rev-vdW-DF2//r²SCAN+rVV10 run on InF3(01-12), reaction InI* + F* + SiI4(g) → InI2* + SiFI3(g) at a top In atom (originally bonded to 6 F), 1.17 nm² cell (remark: not checked against measurements; a state may be metastable) finished: energy of reaction for ligand uptake = -0.58 eV
r²SCAN+rVV10 run on free-standing TiO2(101) thin film (rutile, P42/mnm, 6 cation layers), 2×1 cell, with 5 H2O taken up on each face per 50 Å² cell (remark: not checked against measurements; some molecules are loosely bound and turn easily; sensitive to the arrangement of H) finished: ⟨M–O⟩ bond length of 2-coordinated O at the higher-vacuum-level termination = 1.83 angstrom, mean atoms-in-molecules (AIM) charge per O atom bonded to 2 cations at the face whose vacuum level lies higher = -1.11 e, ⟨M–O⟩ bond length of 3-coordinated O at the higher-vacuum-level termination = 1.97 angstrom, mean atoms-in-molecules (AIM) charge per O atom bonded to 3 cations at the face whose vacuum level lies higher = -1.19 e, ⟨d(OH–cation)⟩ for OH bound to 1 cation (higher-vacuum-level surface) = 1.95 angstrom, average Bader charge of OH bonded to 1 cation on the surface with the higher vacuum level = -0.62 e
binary-encounter-Bethe (BEB) theory on Hartree-Fock orbitals with an ωB97M-V threshold run on gaseous SnF4(AsH3), name: (arsine)tetrafluorotin (remark: not checked against measurements) finished: peak value of the total electron ionisation cross-section Q_ion = 10.4 Å², E(σ_max) for electron-impact ionization = 97 eV
r²SCAN+rVV10//rev-vdW-DF2 run on Co(cyclo[CCHCHCHCH]) adsorbed on Al/Co-terminated CoAl(110) (remark: the same calculation in rev-vdW-DF2 missed its lab check; the energy of spin polarization is rev-vdW-DF2's; the slab's lower magnetic state isn't used) finished: formation energy, ΔE_form, using solid Co, CH4 gas and H2 gas as references = 6.78 eV
PBEsol (partly with r²SCAN force constants) + T-matrix and Boltzmann transport run on monoclinic hafnium oxide, Fe_Hf, charge -1, 5 unpaired electrons, no free-carrier scattering, 1e20 defects/cm³ (remark: the same calculation in r2SCAN missed its lab check on dopants that give free carriers; the defect's scattering is probably a little low; leaves out scattering by the defect's spin or reorientation; the host's anharmonic force constants fit less well than usual) finished: average phonon-defect relaxation rate 1/τ at 1.5 THz, force-constant change only = 4.4 ns⁻¹, average phonon-defect relaxation rate 1/τ at 2 THz, force-constant change only = 39 ns⁻¹, average phonon-defect relaxation rate 1/τ at 3 THz, force-constant change only = 72 ns⁻¹, average phonon-defect relaxation rate 1/τ at 4 THz, force-constant change only = 47 ns⁻¹, average phonon-defect relaxation rate 1/τ at 6 THz, force-constant change only = 58 ns⁻¹, average phonon-defect relaxation rate 1/τ at 8 THz, force-constant change only = 69 ns⁻¹
DFT-PBEsol run on H/Si(001)-(2×1) (fully covered apart from the reacting sites), band of the antisymmetric Sn-H stretch of SnH3 bonded to Ge (2 modes per cell) at the reacting site after the step SnH4(g) → SnH3* + H* (at the two atoms of one dimer (bare Ge and bare Ge)), 2.4 nm² cell (remark: the product may have lower forms) finished: intensity-weighted band centre (harmonic) = 1870 cm-1
a collision-limit estimate on PBE0-D3(BJ) run on the gas-phase reaction [Al(SH)3]2 → 2 Al(SH)3 (remark: not checked against measurements) finished: maximum possible log10 k∞ at 200 °C, k∞ in s⁻¹ = 2.0, maximum possible log10 k∞ at 300 °C, k∞ in s⁻¹ = 5.0, maximum possible log10 k∞ at 400 °C, k∞ in s⁻¹ = 7.1
PBE0-D3(BJ)//ωB97X-D3(BJ) run on gaseous SnMe3(OiPr), name: isopropoxotrimethyltin (remark: not checked against measurements) finished: vertical ionization potential = 8.63 eV, adiabatic ionization energy = 8.20 eV